Computed values

Calculations on a neutral Y-site vacancy (V(Y)) in hexagonal Y3CuSiSe7 in P63 (24 atoms per supercell, pure elements as reference) with r²SCAN+D3(BJ) yield an E_form of 8.02 eV.

With GGA-PBEsol, we obtain for a neutral Ru-site vacancy (V(Ru)) in tetragonal Ru2GaP in P4/mmm (32 atoms per supercell, pure elements as reference) an E_form of 1.50 eV.

With TPSS, we obtain for a neutral V vacancy in UV2 in Fd-3m (24-atom cell, V-rich) (remark: doubtful: it includes the strain energy of another functional's geometry) an E_form of 0.00 eV.

With PET-OMat-S (machine-learned potential), we obtain for a neutral Fe-on-Ni antisite (site 3 of 3) in FePd2Ni5 in Pbam (32-atom cell, from the pure elements) an E_form of -0.07 eV.

With PET-OMat-S (machine-learned potential), we obtain for a neutral Zn-on-Sc antisite (Zn(Sc)) (next to 3 Sc, 1 Y and 12 Zn) in trigonal YSc3Zn8 in P3m1 (36 atoms per supercell, pure elements as reference) an E_form of 0.56 eV.

Calculations on a neutral Ti-on-Ga antisite (Ti(Ga)) in rhombohedral Ti2GaC in R-3m (28 atoms per supercell, pure elements as reference) with GGA-PBEsol yield an E_form of 1.58 eV.

With GGA-PBEsol, we obtain for neutral interstitial Ge (Ge(i)) in orthorhombic Ge2Si3C3 in Amm2 (32 atoms per supercell, pure elements as reference) an E_form of 3.52 eV.

Calculations on a neutral Pd-on-Sn antisite (Pd(Sn)) (8-fold site) in tetragonal BaPdSn3 in I4mm (25 atoms per supercell, pure elements as reference) with HSE06 hybrid DFT (remark: doubtful: it includes the strain energy of another functional's geometry) yield an E_form of 0.33 eV.

Calculations on a neutral Mn-site vacancy (V(Mn)) (site 2 of 3) in trigonal Mn3Se4Te2 in P3m1 (36 atoms per supercell, pure elements as reference) with MACE-MPA-0 (machine-learned potential) (remark: doubtful: it includes the strain energy of another functional's geometry) yield an E_form of 2.73 eV.

With AM05, we obtain for a neutral Si vacancy (site 3 of 11) in Ge5Si11 in Cm (32-atom cell, Ge-rich) (remark: doubtful: it includes the strain energy of another functional's geometry) an E_form of 2.51 eV.

With HSE06 hybrid DFT, we obtain for a neutral N-on-As antisite (N(As)) in monoclinic Al4NP2As in Cm (32 atoms per supercell, pure elements as reference) (remark: doubtful: it includes the strain energy of another functional's geometry) an E_form of 0.17 eV.

With HSE06 hybrid DFT, we obtain for a neutral Mg-site vacancy (V(Mg)) (next to 2 In and 10 Mg) in monoclinic Mg7In in C2/m (32-atom supercell, In-rich conditions) (remark: doubtful: it includes the strain energy of another functional's geometry) an E_form of 0.74 eV.

With MACE-MPA-0 (machine-learned potential), we obtain for a neutral Ca vacancy (site 1 of 2) in Ca3CrN3 in Cmcm (28-atom cell, from the pure elements) an E_form of 1.31 eV.

Calculations on a neutral Se-on-Te antisite (Se(Te)) (site 4 of 4) in trigonal TaWSe2Te2 in P3m1 (36 atoms per supercell, pure elements as reference) with r2SCAN meta-GGA (remark: doubtful: it includes the strain energy of another functional's geometry) yield an E_form of -0.79 eV.

Calculations on a neutral Sc-on-Sn antisite in MgSc2Sn in P4/mmm (32-atom cell, from the pure elements) with DFT-LDA (remark: doubtful: it includes the strain energy of another functional's geometry) yield an E_form of 2.43 eV.

With MACE-MPA-0 (machine-learned potential), we obtain for a neutral Cu interstitial (Cu(i)) in triclinic Sn2Si5CGe6 in P1 (28 atoms per supercell, pure elements as reference) an E_form of 0.11 eV.

With r2SCAN meta-GGA, we obtain for a neutral Pd-on-Zr antisite (Pd(Zr)) in orthorhombic ZrPdSi in Pnma (24 atoms per supercell, pure elements as reference) an E_form of 2.32 eV.

With HSE06 hybrid DFT, we obtain for a neutral Al-site vacancy (V(Al)) (next to 6 Al and 6 Cu) in rhombohedral PtCu3Al3 in R3m (28 atoms per supercell, pure elements as reference) (remark: doubtful: it includes the strain energy of another functional's geometry) an E_form of 1.15 eV.

With r²SCAN+SOC, we obtain for a neutral Sc-site vacancy (V(Sc)) in tetragonal LaScGa2 in P4/mmm (32 atoms per supercell, pure elements as reference) (remark: doubtful: it includes the strain energy of another functional's geometry) an E_form of 2.00 eV.

With r2SCAN meta-GGA, we obtain for a neutral Cu-on-Ag antisite (Cu(Ag)) in orthorhombic AgCuS in Cmcm (24 atoms per supercell, pure elements as reference) an E_form of 0.07 eV.

With GGA-PBEsol, we obtain for a neutral In-on-Pd antisite (In(Pd)) in tetragonal Pd2ZnIn in P4/mmm (32 atoms per supercell, pure elements as reference) an E_form of 1.58 eV.

With DFT-LDA, we obtain for a neutral Ge-site vacancy (V(Ge)) (site 5 of 7) in orthorhombic Ge7C in Imm2 (32-atom supercell, C-rich conditions) (remark: doubtful: it includes the strain energy of another functional's geometry) an E_form of 2.82 eV.

With GGA-PBEsol, we obtain for a neutral Sb-site vacancy (V(Sb)) (site 4 of 6) in orthorhombic InGa7Sb8 in Pmm2 (32 atoms per supercell, pure elements as reference) (remark: doubtful) an E_form of 2.99 eV.

With r²SCAN+D3(BJ)-ATM, we obtain for a neutral Ge vacancy (site 2 of 3) in SrGe2 in Pnma (24-atom cell, Ge-rich) an E_form of 1.20 eV.